Simulation summary

Calculations on a surface Hf atom (bonded to 5 O, and to O of the adsorbate; 2.4 Å below the adsorbate-free surface's top heavy atom) beside reacted HCHO (turned into CH3O2 (with OH from the slab, on Hf)) on amorphous HfO₂ surface with OH at an areal density of 6.7 nm⁻² (0.84 nm⁻² coverage) with r2SCAN on r2SCAN+rVV10 geometries (remark: one small patch, and a learned potential made the glass; other products may be lower) yield a Bader charge on Hf in the ground state of 2.65 e and a net Bader charge of the core-ionized hafnium atom, core-hole charge included of 2.81 e.